Computed values

formula; case; method; remark; result
SiHMe3 adsorbed on bare TiN(111), ending in Ti; molecular adsorption, coverage 1.08 nm⁻²; rev-vdW-DF2; "the same calculation in r2SCAN+rVV10 missed its lab check; at best metastable, as a reacted form is lower in r2SCAN+rVV10"; adsorption energy, defined as E(adsorbate/surface) − E(surface) − E(free adsorbate) -1.05 eV
Ir(EtCp)(chd) adsorbed on Ir(111) precovered with 1.2 (EtCp) per nm²; 1.61 nm² cell, chd: 1,3-cyclohexadiene; RPBE//rev-vdW-DF2; the same calculation in rev-vdW-DF2 missed its lab check on clean surfaces; "energy of adsorption (negative = exothermic) 1.02 eV; adsorption energy relative to that on the clean surface (positive = destabilized) 0.47 eV"
SiH2(NMe2)2 adsorbed on amorphous HfO2 with 6.7 OH per nm²; molecular adsorption, coverage 0.84 nm⁻²; RPBE-D3//r2SCAN+rVV10; "not checked against measurements; one small patch, and a learned potential made the glass"; adsorption energy, defined as E(adsorbate/surface) − E(surface) − E(free adsorbate) -1.04 eV
atomic Cl adsorbed on α-cristobalite SiO2(101) with 4.9 OCH3 per nm²; at an adsorbate coverage of 0.61 per square nanometre; r2SCAN+rVV10; "not checked against measurements; at best metastable, as a reacted form is lower in r2SCAN+rVV10"; "adsorption energy, defined as E(adsorbate/surface) − E(surface) − E(free adsorbate) -0.70 eV; E_ads (vs. ½ Cl2) 0.61 eV"
SnF4 adsorbed on hydroxylated α-Al2O3(0001), with 15.3 bridging OH per nm²; coverage 0.73 per nm², intact; r2SCAN+rVV10; "not checked against measurements; at best metastable, as a reacted form is lower in r2SCAN+rVV10; a bond of the surface opens"; adsorption energy, defined as E(adsorbate/surface) − E(surface) − E(free adsorbate) -2.31 eV
H2O on the (111) surface of molybdenum; -; r2SCAN+rVV10//rev-vdW-DF2; the same calculation in rev-vdW-DF2 missed its lab check; energy of adsorption (negative = exothermic) -0.89 eV
Ru(EtCp)(dmpd) adsorbed on Ru(10-15) precovered with 11.8 H per nm²; 1.69 nm² cell, dmpd: 2,4-dimethylpentadienyl; r2SCAN+rVV10//rev-vdW-DF2; the same calculation in rev-vdW-DF2 missed its lab check on clean surfaces; "energy of adsorption (negative = exothermic) -3.30 eV; adsorption energy relative to that on the clean surface (positive = destabilized) 1.40 eV"
Si(OEt)4 adsorbed on β-Si3N4(0001) with 6.0 F and 6.0 NH per nm²; molecular adsorption, coverage 0.67 nm⁻²; HSE06-D3//r2SCAN+rVV10; not checked against measurements; adsorption energy, defined as E(adsorbate/surface) − E(surface) − E(free adsorbate) -0.86 eV
CF3COOH on the 2×1 Si(100) surface, each dimer half OH- and half H-terminated, with the OH ends all on one side of the row; molecular adsorption, coverage 0.85 nm⁻²; HSE06-D3//r2SCAN+rVV10; "not checked against measurements; at best metastable, as a reacted form is lower in r2SCAN+rVV10"; adsorption energy, defined as E(adsorbate/surface) − E(surface) − E(free adsorbate) -0.79 eV
CH3CHCH2 on Al/Sc-terminated Al3Sc(111); -; rev-vdW-DF2; this method missed its lab check; "energy of adsorption (negative = exothermic) -0.87 eV; formation energy relative to CH4(g) and H2(g) 1.96 eV"
SiMe3(NMe2) adsorbed on hydroxylated anatase TiO2(001), with 4.7 terminal OH per nm²; molecular adsorption, coverage 0.78 nm⁻²; RPBE-D3//r2SCAN+rVV10; "not checked against measurements; the real surface's reconstruction is left out; at best metastable, as a reacted form is lower in r2SCAN+rVV10"; adsorption energy, defined as E(adsorbate/surface) − E(surface) − E(free adsorbate) -0.96 eV
aminosilane (CH3)3Si-N(CH3)2 on an otherwise adsorbate-free Cu(111) facet; molecular adsorption, coverage 1.14 nm⁻²; r2SCAN+rVV10; this method missed its lab check; adsorption energy, defined as E(adsorbate/surface) − E(surface) − E(free adsorbate) -0.93 eV
CH3NCH2 adsorbate on NiSi2(111), Si-terminated; -; rev-vdW-DF2; this method missed its lab check; "energy of adsorption (negative = exothermic) -1.36 eV; formation energy referenced to gas-phase CH4, NH3 and H2 1.75 eV"
SiH3(NiPr2) adsorbate on 4H-SiC(0001) with a complete Si–H termination layer; molecular adsorption, coverage 1.02 nm⁻²; HSE06-D3//r2SCAN+rVV10; not checked against measurements; adsorption energy, defined as E(adsorbate/surface) − E(surface) − E(free adsorbate) -0.54 eV
N2O adsorbed on bare Ge(100), with buckled dimers (p(2×2)); coverage 0.78 per nm², intact; HSE06-D3//r2SCAN+rVV10; "the same calculation in r2SCAN+rVV10 missed its lab check; at best metastable, as a reacted form is lower in r2SCAN+rVV10"; adsorption energy, defined as E(adsorbate/surface) − E(surface) − E(free adsorbate) -0.29 eV
Al(C2H5)3 adsorbed on Al-terminated θ-CuAl2(001) precovered with 2.2 acac per nm²; 1.83 nm² cell, acac: acetylacetonate; rev-vdW-DF2; "this method missed its lab check on clean surfaces; the surface itself rearranges; the layer rearranges into a higher form than its reference, and a lower one may exist; the layer has a lower arrangement that the search missed"; energy of adsorption (negative = exothermic) -0.84 eV
CO2 on Co/Si-terminated CoSi2(110); -; RPBE//rev-vdW-DF2; the same calculation in rev-vdW-DF2 missed its lab check; "energy of adsorption (negative = exothermic) 0.19 eV; formation energy referenced to gas-phase H2O, CH4 and H2 2.21 eV"